Computed values

crystal & symmetry & system & theory & remark & result \\
\hline
orthorhombic Al$_{6}$Re & Cmcm, orthorhombic & nitrogen-vacancy pair ($\mathrm{N_{i}}$–$\mathrm{V_{Al}}$), vacancy on the 8f Al site, in a hole beside the vacant site & LAK + defect scattering theory & not checked against measurements; only the initial slope, as a whole at.% may add far less; only metastable, as the same atoms are lower as a pair & residual resistivity in the dilute limit (averaged over directions) 92.3 μΩ cm per at.% \\
(2×1) phase of H-covered Ge(001) & - & reaction SiH3CH3(g) + H* → SiH2CH3* + H2(g) (exchange with a surface group; the two bonds swap partners) at a surface Sn atom next to Ge, 2.56 nm² simulation cell & r2SCAN+rVV10 & - & length of the new Si-Sn bond in the product 2.58 Å \\
amorphous Al$_{2}$O$_{3}$ (bare surface) & - & one impact of a neutral 35 eV Ar atom, perpendicular impact, aimed 0.79 Å laterally from an O atom lying 0.6 Å beneath the top and 0.88 Å from an Al atom 1.2 Å beneath the top, 0 K slab & PBEsol on r2SCAN geometries & not checked against measurements; one trajectory, not a mean; a learned potential made the glass & lasting energy change (of the relaxed slab and whatever left it, at rest, over the untouched slab and the free projectile) 1.41 eV \\
single Pt adatom supported on a MoSe$_{2}$ monolayer sheet & - & - & HSE06+D3(BJ)//r2SCAN+rVV10 & the same calculation in r2SCAN+rVV10 missed its lab check on metal adatoms & adsorption energy from the free atom (negative if bound) -2.949 eV \\